Relaxed structures from a DFT study of In on Si's site near the interface of amorphous SiO2 on amorphous InGaZnO4

They can include metastable forms and reference structures, such as a clean host or a free molecule. Learned potentials proposed many of the starting structures, and made any amorphous part.

A periodic cell (Ga20In21O150Si34Zn20, charge +1), relaxed in HSE06:
245
Lattice="11 0 0 0 11 0 0 0 26.3236" pbc="T T T"
O 7.171 1.659 0.113
O 4.709 2.375 0.09
O 6.574 4.296 0.085
O 7.693 9.726 0.14
Si 9.372 9.834 0.11
O 9.901 0.279 0.429
Zn 9.191 1.985 0.397
O 1.434 7.625 0.421
Ga 6.456 0.083 0.64
In 5.019 5.591 0.559
Zn 0.259 5.902 0.61
O 6.547 7.104 1.042
O 2.046 2.563 1.138
O 9.353 5.868 1.203
O 9.883 8.789 1.254
Ga 0.644 8.515 2.045
O 9.099 3.016 2.073
In 8.382 7.386 2.071
O 0.869 4.856 2.295
In 1.859 1.06 2.402
Zn 2.633 3.936 2.387
O 6.205 10.891 2.412
O 4.224 5.196 2.473
Ga 10.582 3.621 2.899
O 2.311 8.249 2.915
O 0.752 10.306 2.964
Zn 5.013 9.489 3.116
O 3.48 10.801 3.131
O 5.997 2.82 3.151
O 10.657 7.389 3.219
Zn 7.836 2.368 3.312
O 0.415 2.1 3.525
Zn 3.509 6.871 3.55
O 3.123 2.492 3.665
Ga 5.549 4.515 3.694
O 7.979 8.538 3.748
In 4.92 1.234 3.928
O 7.012 5.612 3.902
Zn 7.416 10.357 3.988
Zn 0.602 5.92 4.095
Ga 2.222 9.736 4.058
O 4.994 7.937 4.191
O 8.519 0.864 4.378
O 10.208 4.476 4.56
In 10.636 0.626 4.723
O 2.367 6.035 4.884
In 9.767 8.186 4.894
O 5.713 10.551 4.944
Zn 6.707 7.336 4.954
O 1.796 0.488 5.371
Ga 2.583 2.152 5.398
O 4.766 4.569 5.383
In 8.302 4.921 5.456
O 7.246 3.131 5.639
O 2.688 8.976 5.667
O 10.685 9.796 5.677
O 8.495 6.928 5.93
O 4.357 1.876 5.958
Zn 4.798 9.148 6.027
O 0.145 6.978 6.086
Ga 3.177 4.991 6.251
O 10.204 1.841 6.41
O 1.868 3.568 6.364
Zn 10.856 3.673 6.352
In 8.08 1.4 6.519
Ga 1.858 7.516 6.485
Ga 5.614 3.47 6.705
O 6.155 7.943 6.952
O 8.196 10.404 7.078
In 2.001 10.457 7.249
O 9.438 4.774 7.318
O 3 6.395 7.405
Ga 9.995 6.614 7.543
O 6.593 4.896 7.635
Zn 10.056 9.82 7.559
O 4.197 10.136 7.646
Ga 4.51 0.945 7.698
O 6.177 1.746 7.663
Ga 7.499 8.871 7.82
O 4.029 3.903 7.879
O 2.715 1.309 8.055
O 1.545 8.594 8.108
O 9.197 8.152 8.239
Ga 2.393 3.059 8.439
Zn 5.688 6.603 8.384
Zn 10.431 1.673 8.47
O 8.53 2.245 8.507
O 0.312 10.952 8.454
Ga 7.954 4.049 8.623
O 0.569 3.267 8.817
O 0.363 6.16 8.783
In 2.287 6.995 9.373
Ga 6.723 1.524 9.488
O 4.346 7.665 9.483
O 6.87 9.302 9.51
O 4.955 0.753 9.73
Ga 10.776 4.697 9.696
Zn 4.806 4.109 9.815
In 4.744 9.636 9.782
O 6.608 3.357 9.925
O 8.942 4.93 9.933
Zn 0.899 9.694 10.024
O 3.11 3.038 10.227
O 6.327 6.223 10.396
O 3.506 5.58 10.537
O 2.825 10.172 10.766
O 7.652 0.788 10.867
In 8.353 9.759 10.888
O 10.297 10.453 10.86
In 3.145 1.168 11.056
O 1.381 8.034 11.05
Ga 7.949 5.907 11.209
O 0.54 5.025 11.344
Ga 4.792 6.772 11.285
O 9.794 2.579 11.457
Zn 2.368 4.313 11.504
O 9.005 7.334 11.656
In 7.772 2.724 11.838
Ga 10.605 0.972 11.9
O 1.302 1.666 12.03
O 4.784 8.562 11.999
O 5.742 2.556 12.326
In 0.15 6.963 12.349
O 7.619 4.705 12.567
Zn 10.587 3.909 12.661
In 2.715 8.975 12.718
O 7.596 9.551 12.791
O 4.607 5.781 13.024
O 3.637 1.203 13.099
O 2.231 6.928 13.339
O 9.947 0.101 13.441
O 2.5 4.24 13.437
Si 5.16 1.608 13.531
Zn 8.537 7.964 13.516
Ga 5.787 9.261 13.492
O 5.967 0.2 13.657
O 10.295 5.571 13.694
O 10.424 8.445 13.689
O 1.389 10.181 13.742
Zn 7.939 0.266 13.767
In 5.995 4.306 13.893
Si 3.162 5.696 13.851
In 1.949 2.153 14.036
O 8.263 2.171 14.019
O 10.89 2.744 14.171
Si 10.863 9.928 14.157
O 6.689 7.822 14.356
O 4.117 9.3 14.462
O 5.18 2.616 14.759
Si 9.498 2.616 15.002
Si 9.798 5.533 15.233
O 3.487 5.738 15.427
O 8.688 6.724 15.417
O 6.393 5.395 15.513
O 9.133 4.098 15.557
Si 7.042 6.821 15.6
O 10.406 10.077 15.716
O 2.136 2.124 16.005
Si 4.089 9.764 16.033
O 9.744 1.602 16.228
O 0.046 5.784 16.21
O 5.444 10.605 16.278
O 2.818 10.64 16.455
O 7.941 10.808 16.5
Si 9.546 0.06 16.665
Si 3.671 5.194 16.945
O 4.459 3.812 16.961
O 6.666 7.533 16.994
O 4.182 8.493 17.011
Si 2.54 1.097 17.147
Si 6.548 0.249 17.241
O 6.366 1.849 17.332
O 2.193 5.042 17.572
Si 0.656 5.491 17.664
Si 5.261 7.587 17.796
Si 5.042 2.637 17.87
O 4.529 6.169 17.913
O 3.861 1.535 17.998
O 1.359 0.948 18.235
O 9.986 10.81 18.182
O 10.821 4.357 18.44
O 0.528 6.859 18.51
O 6.451 10.661 18.751
Si 0.024 0.683 19.068
O 5.673 8.195 19.239
O 5.49 3.296 19.285
O 10.242 2.033 19.457
O 2.505 8.177 19.627
Si 10.58 3.555 19.809
Si 5.763 9.699 19.837
Si 1.161 7.309 19.904
O 4.234 10.096 20.237
O 0.37 10.908 20.419
O 3.322 4.077 20.503
Si 4.919 3.994 20.605
O 9.344 4.219 20.626
O 0.13 8.275 20.687
O 0.87 3.551 20.787
O 5.428 5.523 20.848
O 1.554 6.057 20.846
Si 3.269 8.94 20.831
O 6.58 9.722 21.23
Si 2.005 4.568 21.273
Si 0.554 9.669 21.4
O 4.158 7.843 21.62
O 2.131 9.559 21.807
O 5.348 3.095 21.871
Si 5.164 6.647 21.973
Si 8.954 3.961 22.167
O 7.952 2.703 22.26
O 6.6 7.282 22.36
O 6.253 0.785 22.747
O 10.594 9.898 22.667
Si 6.459 2.374 22.769
O 8.163 5.219 22.826
Si 6.545 10.22 22.758
O 2.344 4.586 22.873
O 9.161 7.685 22.932
O 10.296 3.773 23.015
Si 7.876 6.751 23.17
O 4.573 5.952 23.317
O 7.988 9.947 23.417
Si 9.422 9.188 23.484
O 3.89 0.6 23.832
O 5.44 9.52 23.828
Si 3.171 5.453 23.964
O 6.262 2.911 24.27
O 2.262 6.702 24.441
Si 10.659 3.806 24.599
O 7.476 6.794 24.768
Si 4.118 10.273 24.771
O 0.932 2.94 24.888
O 2.959 9.149 24.931
O 2.952 0.613 25.011
O 9.84 9.181 25.031
O 10.638 5.342 25.179
O 9.251 3.292 25.334
O 3.576 4.637 25.324
In 2.805 2.643 25.577
Si 2.649 7.729 25.629
In 6.199 8.298 25.698
Si 6.129 2.796 25.865
In 8.455 5.183 25.853
O 4.163 7.339 26.186
O 5.046 10.194 26.152

A periodic cell (Ga20In21O150Si34Zn20, net moment 1 μB), relaxed in HSE06:
245
Lattice="11 0 0 0 11 0 0 0 26.3236" pbc="T T T"
O 4.629 10.168 0.003
O 7.004 1.588 0.109
O 6.433 4.308 0.131
O 4.673 2.188 0.229
Si 9.512 9.951 0.171
O 7.927 9.559 0.338
O 1.535 7.334 0.484
Zn 8.857 1.997 0.598
O 9.952 0.433 0.713
In 5.072 5.785 0.732
O 2.026 10.439 0.675
Ga 5.572 0.573 0.785
Zn 0.14 5.93 0.761
O 2.101 2.49 1.094
O 6.34 7.406 1.068
O 10.258 8.864 1.11
O 9.206 6.092 1.214
In 0.861 0.788 1.655
In 8.319 7.837 1.668
Ga 0.963 8.559 1.959
O 8.88 3.184 2.129
O 0.747 4.763 2.295
O 5.932 10.857 2.391
Zn 2.501 3.953 2.457
O 4.124 5.283 2.503
Zn 4.537 9.442 2.731
O 2.689 8.504 2.796
Ga 10.431 3.612 2.946
O 5.869 2.786 3.097
O 0.625 10.224 3.1
O 0.26 1.995 3.245
O 0.035 7.435 3.179
O 3.489 10.973 3.397
Zn 7.716 2.52 3.495
O 8.073 8.658 3.524
Ga 5.34 4.435 3.725
Zn 3.545 7.014 3.733
O 3.186 2.818 3.774
Zn 7.323 10.403 3.754
O 6.82 5.522 3.884
In 4.907 1.246 4.084
Zn 0.595 5.859 4.131
Ga 2.162 9.996 4.122
O 8.491 0.88 4.231
O 5.048 8.206 4.244
O 10.157 4.462 4.593
Zn 6.758 7.383 4.61
In 10.557 0.636 4.698
In 9.83 8.17 4.683
O 2.364 6.06 4.893
O 6.122 10.903 5.248
Ga 2.481 2.208 5.312
O 1.632 0.584 5.434
In 8.176 4.976 5.447
O 4.702 4.587 5.462
O 7.184 3.115 5.563
O 2.487 9.036 5.647
O 8.414 7.005 5.653
O 10.42 9.82 5.672
O 4.189 1.862 6.021
Zn 5.059 9.312 5.979
O 0.1 6.977 6.075
Ga 3.098 4.978 6.295
In 7.841 1.22 6.355
O 10.021 1.839 6.35
O 1.767 3.569 6.399
Zn 10.733 3.644 6.407
Ga 1.804 7.552 6.489
Ga 5.553 3.491 6.738
O 6.161 7.989 7.037
O 9.348 4.837 7.288
In 1.97 10.465 7.266
O 2.929 6.413 7.408
O 8.138 10.523 7.499
O 6.086 1.824 7.633
O 6.559 4.9 7.619
Ga 10.032 6.6 7.561
Zn 10 9.797 7.556
O 4.185 10.136 7.567
Ga 4.454 0.952 7.727
O 3.941 3.906 7.909
Ga 7.49 8.853 7.918
O 2.677 1.247 8.234
O 9.18 8.091 8.212
O 1.503 8.594 8.155
Zn 10.284 1.61 8.381
Ga 2.311 3.024 8.439
Zn 5.678 6.62 8.374
O 0.26 10.943 8.439
O 8.435 2.254 8.471
Ga 7.908 4.05 8.614
O 0.472 3.211 8.794
O 0.357 6.101 8.802
Ga 6.773 1.526 9.409
In 2.271 6.971 9.383
O 4.324 7.635 9.497
O 6.848 9.149 9.642
O 4.996 0.709 9.695
Ga 10.743 4.64 9.717
In 4.744 9.606 9.736
Zn 4.761 4.082 9.82
O 6.566 3.345 9.927
O 8.916 4.891 9.937
Zn 0.871 9.65 9.994
O 3.06 3.028 10.237
O 6.314 6.178 10.413
O 3.481 5.563 10.565
O 2.829 10.122 10.732
O 7.636 0.783 10.841
In 8.324 9.789 10.919
O 10.288 10.407 10.88
In 3.109 1.125 10.976
O 1.368 8.001 11.069
Ga 7.932 5.861 11.225
Ga 4.786 6.741 11.292
O 0.516 4.979 11.357
O 9.778 2.543 11.479
Zn 2.35 4.291 11.524
O 9.02 7.249 11.7
In 7.753 2.684 11.823
Ga 10.594 0.934 11.901
O 1.29 1.617 12.014
O 4.772 8.515 12.025
O 5.742 2.529 12.344
In 0.146 6.917 12.363
O 7.627 4.651 12.585
Zn 10.565 3.873 12.679
In 2.718 8.932 12.695
O 7.611 9.528 12.84
O 3.63 1.145 13.032
O 4.606 5.73 13.04
O 2.234 6.886 13.353
O 9.955 0.064 13.459
Si 5.135 1.551 13.512
O 2.497 4.199 13.454
Zn 8.548 7.925 13.52
Ga 5.788 9.208 13.5
O 5.953 0.153 13.656
O 10.352 5.523 13.746
O 10.438 8.408 13.708
O 1.41 10.148 13.726
Zn 7.93 0.222 13.867
In 5.978 4.235 13.884
Si 3.163 5.653 13.864
In 1.959 2.093 14.002
O 8.266 2.128 14.053
Si 10.888 9.893 14.15
O 10.901 2.698 14.174
O 6.695 7.745 14.338
O 4.13 9.227 14.492
O 5.123 2.548 14.752
Si 9.514 2.575 15.012
Si 9.822 5.487 15.27
O 3.486 5.695 15.445
O 8.702 6.672 15.424
O 6.417 5.314 15.502
O 9.158 4.051 15.587
Si 7.053 6.746 15.579
O 10.484 10.048 15.726
O 2.165 2.053 15.971
Si 4.117 9.697 16.056
O 9.789 1.574 16.246
O 0.037 5.738 16.29
O 5.482 10.535 16.273
O 7.991 10.776 16.39
O 2.846 10.576 16.48
Si 9.595 0.025 16.644
O 4.503 3.767 16.956
Si 3.687 5.132 16.952
O 6.679 7.456 16.972
Si 2.56 1.047 17.131
O 4.221 8.455 17.07
Si 6.611 0.182 17.196
O 6.398 1.778 17.3
O 2.208 4.915 17.575
Si 0.692 5.429 17.718
Si 5.079 2.572 17.843
Si 5.303 7.522 17.819
O 4.535 6.116 17.923
O 3.882 1.491 17.983
O 1.359 0.927 18.207
O 9.983 10.774 18.176
O 0.687 6.817 18.538
O 10.824 4.359 18.557
O 6.625 10.565 18.689
Si 0.036 0.64 19.056
O 5.812 8.113 19.242
O 5.558 3.22 19.256
O 10.241 1.982 19.467
O 2.721 8.033 19.673
Si 5.962 9.629 19.82
Si 10.595 3.485 19.887
Si 1.342 7.224 19.935
O 4.426 10.039 20.17
O 3.353 3.963 20.413
O 0.418 10.847 20.385
Si 4.952 3.943 20.547
O 0.34 8.222 20.706
O 0.912 3.415 20.82
O 9.427 4.13 20.809
O 5.418 5.481 20.773
Si 3.485 8.897 20.816
O 1.642 5.939 20.873
Si 2.068 4.428 21.245
O 6.789 9.712 21.193
Si 0.769 9.64 21.366
O 4.352 7.847 21.683
O 2.351 9.614 21.706
O 5.348 3.085 21.847
Si 5.265 6.559 21.969
O 6.752 7.043 22.323
Si 9.066 3.949 22.371
O 7.9 2.846 22.491
O 6.223 0.79 22.712
O 10.966 9.817 22.721
Si 6.865 10.304 22.71
Si 6.399 2.372 22.814
O 2.401 4.355 22.842
O 8.571 5.339 23.046
O 8.447 10.504 23.008
O 10.369 3.518 23.227
O 4.588 5.819 23.25
O 9.107 7.956 23.162
Si 7.978 6.82 23.321
Si 9.597 9.479 23.451
O 6.194 9.387 23.835
Si 3.211 5.285 23.907
O 5.999 2.871 24.305
O 2.233 6.498 24.356
O 3.006 0.63 24.757
Si 10.543 3.649 24.842
O 7.466 6.777 24.877
O 2.64 9.012 24.962
O 9.967 9.727 24.987
O 3.56 4.402 25.227
In 2.773 2.51 25.359
O 0.711 2.707 25.397
O 10.6 5.191 25.352
O 9.051 3.239 25.452
Si 2.585 7.52 25.559
In 6.115 8.548 25.651
Si 3.036 10.377 25.73
Si 6.04 2.819 25.896
In 8.395 5.189 25.924
O 4.151 7.237 25.966

A periodic cell (Ga20In21O150Si34Zn20, net moment 1 μB), relaxed in HSE06:
245
Lattice="11 0 0 0 11 0 0 0 26.3236" pbc="T T T"
O 6.491 4.327 0.093
Si 9.354 9.946 0.157
O 7.007 1.649 0.303
O 4.562 2.532 0.304
O 7.68 9.727 0.335
O 9.844 0.406 0.435
Zn 9.027 2.048 0.445
In 4.912 5.637 0.52
O 1.363 7.575 0.486
Ga 6.334 0.009 0.723
Zn 0.105 5.961 0.693
O 2.506 10.905 0.801
O 6.32 7.268 0.922
O 2.291 2.946 1.173
O 9.176 6.075 1.169
O 9.945 8.917 1.279
In 8.168 7.706 1.76
Ga 0.774 8.642 2.004
O 8.98 3.131 2.08
In 1.976 1.116 2.312
O 0.73 4.823 2.251
O 4.278 5.314 2.495
O 5.961 10.727 2.481
Zn 4.497 9.401 2.723
Zn 2.583 4.24 2.751
O 2.653 8.467 2.821
Ga 10.514 3.584 2.894
O 0.736 10.283 3.07
O 5.931 2.792 3.162
O 10.986 7.473 3.227
O 0.381 2.024 3.334
Zn 7.775 2.371 3.301
O 3.463 10.936 3.51
O 3.064 2.56 3.673
Ga 5.502 4.494 3.7
Zn 3.572 6.963 3.696
O 7.979 8.51 3.654
Zn 7.308 10.288 3.878
O 6.926 5.602 3.97
In 4.982 1.219 4.092
Zn 0.554 5.873 4.117
O 8.485 0.809 4.216
Ga 2.152 9.813 4.172
O 5.009 8.177 4.295
O 2.428 5.646 4.538
In 10.569 0.595 4.624
O 10.186 4.419 4.572
In 9.783 8.143 4.732
Zn 6.714 7.351 4.904
O 6.106 10.877 5.311
Ga 2.498 2.127 5.357
O 4.729 4.525 5.408
In 8.259 4.877 5.429
O 1.629 0.519 5.476
O 7.184 3.097 5.623
O 2.513 8.966 5.723
O 10.442 9.793 5.665
O 8.548 6.898 5.851
O 4.215 1.837 6.016
O 0.161 6.925 6.031
Zn 4.985 9.296 5.994
Ga 3.093 4.947 6.182
O 10.038 1.784 6.327
In 7.869 1.231 6.362
O 1.798 3.519 6.388
Zn 10.774 3.582 6.366
Ga 5.574 3.489 6.743
Ga 1.717 7.615 6.655
O 6.208 7.949 6.966
O 9.388 4.745 7.304
O 2.886 6.376 7.291
In 1.977 10.492 7.311
Ga 9.936 6.58 7.455
O 8.132 10.506 7.473
Zn 9.994 9.834 7.556
O 4.179 10.119 7.597
Ga 4.479 0.934 7.742
O 6.092 1.812 7.661
O 6.566 4.896 7.652
O 3.962 3.919 7.899
Ga 7.504 8.84 7.914
O 2.705 1.26 8.238
O 9.205 8.107 8.219
O 1.53 8.618 8.241
Zn 10.31 1.628 8.384
Ga 2.343 3.041 8.436
Zn 5.706 6.592 8.384
O 8.452 2.222 8.476
O 0.263 10.946 8.464
Ga 7.924 4.019 8.619
O 0.346 6.139 8.726
O 0.506 3.222 8.79
Ga 6.783 1.494 9.423
In 2.275 6.915 9.395
O 4.323 7.601 9.444
O 6.842 9.114 9.627
O 4.999 0.676 9.718
Ga 10.75 4.683 9.652
Zn 4.788 4.057 9.815
In 4.735 9.574 9.773
O 6.59 3.317 9.942
O 8.924 4.897 9.926
Zn 0.865 9.63 10.033
O 3.086 3.018 10.241
O 6.308 6.156 10.422
O 3.475 5.548 10.566
O 7.638 0.741 10.85
O 2.821 10.111 10.754
In 8.322 9.741 10.932
O 10.284 10.375 10.9
In 3.11 1.117 10.992
O 1.38 7.972 11.075
Ga 7.935 5.842 11.226
O 0.516 4.986 11.312
Ga 4.783 6.71 11.303
O 9.767 2.514 11.471
Zn 2.337 4.263 11.522
O 9.003 7.254 11.697
In 7.749 2.651 11.84
Ga 10.587 0.914 11.91
O 1.284 1.606 12.017
O 4.772 8.497 11.996
O 5.731 2.524 12.352
In 0.141 6.911 12.362
Zn 10.568 3.861 12.633
O 7.628 4.633 12.583
In 2.709 8.92 12.71
O 7.608 9.509 12.856
O 4.596 5.711 13.041
O 3.615 1.141 13.052
O 2.23 6.873 13.363
O 9.942 0.055 13.472
Si 5.125 1.544 13.521
O 2.481 4.182 13.452
Zn 8.539 7.905 13.535
Ga 5.786 9.199 13.485
O 5.95 0.148 13.636
O 10.347 5.508 13.718
O 10.432 8.398 13.715
O 1.396 10.139 13.734
Zn 7.922 0.205 13.912
In 5.977 4.219 13.888
Si 3.152 5.633 13.869
In 1.943 2.076 14.028
O 8.258 2.126 14.055
O 10.893 2.703 14.149
Si 10.875 9.884 14.164
O 6.658 7.729 14.341
O 4.121 9.236 14.457
O 5.111 2.539 14.763
Si 9.515 2.581 15
Si 9.821 5.489 15.245
O 3.476 5.662 15.448
O 8.685 6.665 15.381
O 6.408 5.294 15.508
O 9.163 4.056 15.577
Si 7.036 6.73 15.576
O 10.465 10.044 15.74
O 2.08 2.005 16.011
Si 4.113 9.698 16.026
O 9.805 1.586 16.235
O 5.464 10.56 16.24
O 0.032 5.776 16.258
O 7.972 10.827 16.337
O 2.831 10.549 16.459
Si 9.58 0.045 16.641
O 4.456 3.753 17.005
Si 3.658 5.129 16.971
O 6.689 7.427 16.981
O 4.242 8.44 17.009
Si 6.591 0.205 17.169
Si 2.519 0.994 17.156
O 6.356 1.793 17.33
O 2.172 4.946 17.588
Si 0.661 5.49 17.707
Si 5.298 7.519 17.805
Si 5.026 2.556 17.895
O 4.513 6.124 17.92
O 3.842 1.457 17.99
O 9.922 10.803 18.184
O 1.359 0.791 18.267
O 10.752 4.449 18.538
O 0.668 6.896 18.498
O 6.645 10.546 18.637
Si 10.994 0.628 19.09
O 5.775 8.132 19.224
O 5.469 3.174 19.332
O 10.294 2.037 19.418
O 2.669 8.226 19.57
Si 5.969 9.649 19.791
Si 10.533 3.554 19.858
Si 1.362 7.317 19.875
O 4.452 10.13 20.144
O 0.235 10.856 20.47
O 3.275 3.785 20.572
Si 4.875 3.887 20.64
O 9.279 4.091 20.733
O 1.811 6.025 20.736
O 0.351 8.23 20.736
O 0.803 3.607 20.844
O 5.2 5.472 20.776
Si 3.441 9.03 20.753
O 6.835 9.72 21.134
Si 2.034 4.52 21.271
Si 0.71 9.658 21.424
O 4.27 7.928 21.588
O 2.312 9.738 21.662
Si 5.157 6.63 21.901
O 5.393 3.13 21.956
O 6.683 7.044 22.15
Si 8.992 3.915 22.315
O 7.925 2.731 22.521
O 6.21 0.74 22.686
Si 6.861 10.262 22.674
O 10.953 9.732 22.829
Si 6.413 2.312 22.886
O 2.31 4.613 22.881
O 8.393 5.276 22.956
O 9.06 7.866 22.951
O 10.355 3.642 23.125
O 8.433 10.431 23.059
Si 7.886 6.79 23.167
O 4.519 6.043 23.281
Si 9.539 9.333 23.461
O 6.147 9.288 23.716
Si 3.117 5.556 23.933
O 6.061 2.729 24.403
O 2.168 6.798 24.373
O 3.273 0.837 24.711
Si 10.587 3.792 24.731
O 7.387 6.789 24.729
O 2.653 9.292 25.128
O 9.724 9.295 25.055
O 0.806 2.928 25.238
O 10.57 5.346 25.24
O 3.518 4.7 25.262
In 2.816 2.677 25.407
O 9.116 3.333 25.371
In 5.97 8.369 25.49
Si 2.5 7.778 25.626
In 8.358 5.245 25.827
Si 3.311 10.647 25.762
Si 5.995 2.8 26.01
O 4.026 7.364 26.086
O 4.902 10.195 26.198

A periodic cell (Ga20In21O150Si34Zn20, charge -1), relaxed in HSE06:
245
Lattice="11 0 0 0 11 0 0 0 26.3236" pbc="T T T"
O 7.027 1.577 0.103
O 6.46 4.298 0.147
O 4.705 2.179 0.212
Si 9.551 9.97 0.165
O 4.602 10.105 0.17
O 7.97 9.556 0.331
Zn 8.914 1.99 0.491
O 1.594 7.248 0.508
O 9.991 0.433 0.741
Zn 0.195 5.846 0.693
Ga 5.563 0.6 0.812
O 1.928 10.201 0.754
In 5.18 5.787 0.861
O 2.096 2.332 1.143
O 6.412 7.428 1.119
O 10.306 8.854 1.065
O 9.263 6.064 1.177
In 8.428 7.833 1.644
In 0.928 0.795 1.705
Ga 1.039 8.599 1.883
O 8.953 3.154 2.063
O 0.79 4.744 2.287
Zn 2.484 3.714 2.378
O 5.957 10.891 2.424
O 4.128 5.287 2.548
Zn 4.55 9.459 2.711
O 2.724 8.501 2.825
Ga 10.473 3.596 2.935
O 5.896 2.761 3.126
O 0.63 10.245 3.149
O 0.081 7.479 3.156
O 0.328 2.03 3.354
Zn 7.748 2.49 3.385
O 3.5 10.985 3.432
O 8.116 8.658 3.492
Zn 3.577 6.985 3.721
Zn 7.364 10.398 3.745
Ga 5.272 4.375 3.774
O 6.793 5.465 3.847
O 3.303 2.942 3.887
Zn 0.665 5.868 4.02
In 4.947 1.224 4.124
Ga 2.181 9.97 4.129
O 8.508 0.902 4.224
O 5.075 8.212 4.238
Zn 6.78 7.351 4.489
O 10.167 4.49 4.564
In 10.581 0.631 4.712
In 9.861 8.155 4.674
O 2.365 6.104 4.938
Ga 2.508 2.208 5.328
O 6.177 10.887 5.273
In 8.185 4.966 5.399
O 1.657 0.592 5.478
O 4.741 4.641 5.535
O 7.181 3.128 5.621
O 8.396 6.994 5.598
O 2.488 9.037 5.672
O 10.365 9.825 5.683
Zn 5.104 9.29 5.982
O 4.212 1.847 6.06
O 0.095 6.995 6.095
In 7.849 1.218 6.345
Zn 10.739 3.658 6.349
Ga 3.103 4.973 6.309
O 10.024 1.85 6.358
O 1.778 3.564 6.429
Ga 1.818 7.526 6.474
Ga 5.581 3.5 6.777
O 6.166 7.996 7.082
O 9.352 4.838 7.282
In 1.999 10.46 7.282
O 2.927 6.399 7.436
Ga 10.04 6.596 7.57
Zn 10.003 9.804 7.567
O 4.214 10.132 7.578
O 8.138 10.553 7.563
O 6.113 1.816 7.665
O 6.555 4.902 7.696
Ga 4.48 0.949 7.753
O 3.956 3.89 7.945
Ga 7.499 8.864 7.934
O 9.183 8.09 8.214
O 1.525 8.594 8.181
O 2.706 1.23 8.299
Zn 10.313 1.621 8.366
Zn 5.693 6.617 8.395
O 0.275 10.944 8.44
O 8.468 2.258 8.506
Ga 2.332 3.015 8.463
Ga 7.938 4.049 8.62
O 0.502 3.197 8.839
O 0.356 6.106 8.823
Ga 6.823 1.502 9.417
In 2.282 6.965 9.391
O 4.335 7.63 9.522
O 5.03 0.693 9.723
Ga 10.762 4.635 9.726
O 6.861 9.127 9.669
In 4.761 9.599 9.732
Zn 4.793 4.075 9.831
O 6.597 3.324 9.958
O 8.935 4.89 9.957
Zn 0.891 9.636 9.978
O 3.091 3.027 10.27
O 6.319 6.168 10.443
O 3.491 5.564 10.583
O 2.846 10.11 10.749
O 7.665 0.764 10.874
In 8.347 9.757 10.926
O 10.31 10.378 10.885
In 3.13 1.115 10.969
O 1.382 7.997 11.086
Ga 7.943 5.864 11.236
Ga 4.791 6.741 11.308
O 0.536 4.976 11.367
O 9.79 2.532 11.488
Zn 2.371 4.29 11.54
O 9.019 7.271 11.697
In 7.762 2.699 11.81
Ga 10.604 0.919 11.885
O 1.301 1.595 12.015
O 4.777 8.505 12.058
O 5.761 2.533 12.374
In 0.151 6.916 12.358
O 7.637 4.658 12.6
Zn 10.582 3.858 12.673
In 2.722 8.931 12.701
O 7.613 9.522 12.849
O 3.644 1.146 13.038
O 4.613 5.725 13.059
O 2.238 6.884 13.375
O 9.967 0.062 13.455
Si 5.144 1.553 13.533
O 2.5 4.199 13.474
Zn 8.551 7.924 13.53
Ga 5.792 9.21 13.519
O 5.961 0.154 13.676
O 10.305 5.52 13.704
O 10.441 8.401 13.713
Zn 7.94 0.239 13.804
O 1.416 10.137 13.754
In 5.988 4.233 13.896
Si 3.17 5.652 13.882
In 1.967 2.083 13.995
O 8.277 2.132 14.057
O 10.915 2.702 14.185
Si 10.887 9.888 14.157
O 6.702 7.752 14.368
O 4.138 9.239 14.517
O 5.127 2.549 14.775
Si 9.525 2.572 15.015
Si 9.823 5.485 15.241
O 8.71 6.668 15.438
O 6.426 5.312 15.518
O 3.505 5.7 15.461
O 9.174 4.05 15.593
Si 7.062 6.744 15.601
O 10.457 10.037 15.727
O 2.191 2.05 15.962
Si 4.124 9.706 16.079
O 9.791 1.564 16.246
O 0.09 5.752 16.19
O 5.473 10.564 16.308
O 2.842 10.569 16.51
O 7.981 10.776 16.453
Si 9.586 0.019 16.658
O 4.499 3.773 16.991
Si 3.695 5.146 16.972
O 6.699 7.447 17.002
Si 2.564 1.053 17.136
O 4.246 8.461 17.085
Si 6.603 0.196 17.242
O 6.397 1.794 17.348
O 2.206 4.957 17.58
Si 0.687 5.475 17.65
Si 5.321 7.528 17.844
Si 5.07 2.579 17.882
O 4.548 6.125 17.944
O 3.877 1.491 18.001
O 1.35 0.965 18.197
O 10.004 10.77 18.184
O 10.776 4.414 18.45
O 0.642 6.882 18.435
O 6.596 10.581 18.738
Si 0.023 0.695 19.043
O 5.522 3.213 19.308
O 5.817 8.12 19.27
O 10.193 2.037 19.375
O 2.668 8.067 19.622
Si 10.538 3.546 19.784
Si 1.261 7.295 19.849
Si 5.935 9.635 19.864
O 4.391 10.024 20.192
O 3.307 4.117 20.339
O 0.412 10.967 20.407
Si 4.889 3.971 20.569
O 0.261 8.328 20.576
O 0.864 3.475 20.699
O 9.347 4.205 20.662
O 5.465 5.471 20.81
O 1.499 6.007 20.795
Si 3.426 8.883 20.804
Si 1.987 4.511 21.164
O 6.74 9.725 21.247
Si 0.714 9.696 21.324
O 4.249 7.794 21.659
O 2.288 9.604 21.686
O 5.153 3.078 21.885
Si 5.21 6.55 21.994
Si 8.945 4.026 22.218
O 7.75 2.948 22.29
O 6.644 7.143 22.393
O 6.17 0.831 22.697
O 2.299 4.413 22.744
O 10.896 9.833 22.669
Si 6.311 2.42 22.781
Si 6.814 10.351 22.757
O 8.485 5.418 22.901
O 8.397 10.563 23.043
O 10.234 3.573 23.059
O 4.54 5.765 23.238
O 9.036 8.014 23.166
Si 7.918 6.865 23.317
Si 9.552 9.527 23.451
Si 3.161 5.195 23.878
O 6.15 9.469 23.914
O 6.066 2.917 24.296
O 2.243 6.432 24.387
Si 10.486 3.61 24.67
O 2.961 0.541 24.933
O 7.47 6.768 24.886
O 2.722 8.917 25.007
O 9.985 9.782 24.967
O 0.618 2.601 25.072
O 3.498 4.251 25.13
O 8.995 3.218 25.325
O 10.585 5.129 25.278
In 2.615 2.439 25.5
Si 2.651 7.421 25.59
In 6.13 8.546 25.7
Si 3.012 10.264 25.849
Si 6.059 2.813 25.886
In 8.419 5.16 25.903
O 4.218 7.135 25.995
